ZnO–Mg0.3125Cd0.1875Zn0.5O heterointerface on ZnO(0001) by HSE06+SOC (remark: this method failed a lab check: barrier for holes) -> ΔEv (ZnO relative to Mg0.3125Cd0.1875Zn0.5O) 0.261 eV
ScIr2 on β-Ga2O3(001) by r2SCAN with HSE06 band edges (remark: this method failed its lab check) -> ΦBn 0.33 eV, ΦBp 3.86 eV
F-43m BN (110)/Pm-3m RuAl (110) by r2SCAN+rVV10 (remark: this method missed its lab check) -> electronic contribution to the film's out-of-plane dielectric constant 4.48
monolayer GeSe on Ti(0001) by r2SCAN+rVV10 (remark: the sheet didn't stay whole) -> rigid work of separation 4.854 J/m^2, interlayer distance 2.048 Å, work function Φ of the contact 4.591 eV, vacuum level (VL) shift due to the added sheet 0.155 eV
WSi2 on top of 6H-SiC (0001) by DFT (r2SCAN) -> interfacial energy 2.44 J/m^2
film of largely disordered Zr3Ru on amorphous HfO2, interfacial oxygen 2 nm⁻² by r2SCAN with HSE06 band edges (remark: a learned potential made the glass; doubtful) -> ΦBp 4.305 eV
P21/m Pt6Si5 (001)/P-3m1 La2O2Se (0001) by r2SCAN+rVV10 -> minimum distance across the interface d_min 1.71 Å, interface dipole potential 2.85 eV
Al0.0625Ga0.9375As0.625P0.375–AlAs0.625P0.375 heterointerface on GaAs(001) by HSE06+SOC -> ΔEc (AlAs0.625P0.375 relative to Al0.0625Ga0.9375As0.625P0.375) -0.292 eV, ΔEv (Al0.0625Ga0.9375As0.625P0.375 relative to AlAs0.625P0.375) 0.558 eV, theoretical bandgap of Al0.0625Ga0.9375As0.625P0.375 1.669 eV, theoretical bandgap of AlAs0.625P0.375 1.935 eV
Lu3Si5 on top of CdZnTe2 (001) by r2SCAN with HSE06 band edges (remark: this method failed a lab check: a barrier's change between two contacts on one III–V crystal; this method failed a lab check: a barrier's change between two nitrides or other such compounds on Si or Ge) -> ΦBn 0.64 eV, ΦBp 0.84 eV
I4/m Zr5Te4 (100)/P2/c InTaO4 (110) by r2SCAN+rVV10 -> minimum distance across the interface d_min 2.11 Å, interface dipole potential -0.63 eV
Cmcm Hf3AlN(001) on P4/nmm CaHI(001) by r2SCAN+rVV10 (remark: this method failed a lab check: work of separation) -> work of separation (WoS) 0.42 J/m^2
InP/In0.8125Al0.1875P on InP(110) by HSE06+SOC -> ΔEc (In0.8125Al0.1875P relative to InP) 0.178 eV, ΔEv (InP relative to In0.8125Al0.1875P) 0.051 eV, theoretical bandgap of InP 1.384 eV, theoretical bandgap of In0.8125Al0.1875P 1.614 eV
TaNi2 on top of GaN (10-10) by r2SCAN with HSE06 band edges (remark: this method failed its lab check) -> ΦBn 0.60 eV, ΦBp 2.55 eV
P63/mmc Ti (10-10)/R-3c ScBO3 (10-14) by r2SCAN+rVV10 (remark: this method failed a lab check: work of separation) -> work of separation (WoS) 1.88 J/m^2
film of crystalline Pt3Ta on amorphous Al2O3, interfacial oxygen 7 nm⁻² by DFT (r2SCAN) (remark: a learned potential made the glass) -> metal work function after separation from the dielectric 5.878 eV, unrelaxed work of adhesion 2.253 J/m^2
Hf (0001)/Li2O (110) interface by r2SCAN+rVV10 -> interfacial distance 2.25 Å
film of crystalline MoRu on amorphous ZrO2, interfacial oxygen 4.5 nm⁻² by r2SCAN with HSE06 band edges (remark: a learned potential made the glass; doubtful) -> ΦBp 3.484 eV
Ag (001)/MgWO4 (010) interface by r2SCAN+rVV10 with HSE06 band edges -> ΦBn 0.69 eV
Pmn21 WTe2 (001)/R-3m Bi2Se3 (0001) by r2SCAN+rVV10 with HSE06 band edges (remark: this method failed a lab check: a barrier's change between two metals on one substrate) -> ΦBp 0.84 eV
Cmc21 SrBi2Ta2O9(100) on I4/mmm Sr3Ti2O7(001) by r2SCAN+rVV10 with HSE06 band edges -> ΔEv (SrBi2Ta2O9 relative to Sr3Ti2O7) -0.61 eV, ΔEc (SrBi2Ta2O9 relative to Sr3Ti2O7) -0.33 eV
C2/c BiO2 (100) on a Pnna SnWO4 (010) substrate by r2SCAN+rVV10 with HSE06 band edges -> ΔEv (BiO2 relative to SnWO4) -0.73 eV, ΔEc (BiO2 relative to SnWO4) -0.20 eV
Fm-3m TiC (100)/Fm-3m K2PdCl6 (100) by r2SCAN+rVV10 (remark: this method failed a lab check: work of separation) -> work of separation (WoS) 0.29 J/m^2
W3Hf on amorphous HfO2 by DFT (r2SCAN) (remark: a learned potential made the glass; this method failed a lab check: effective work function on HfO₂) -> effective metal work function 3.663 eV
V3Si on GaSb(001) by r2SCAN with HSE06 band edges (remark: this method failed a lab check: a barrier's change between two contacts on one III–V crystal; this method failed a lab check: a barrier's change between two nitrides or other such compounds on Si or Ge) -> ΦBn 0.29 eV, ΦBp 0.24 eV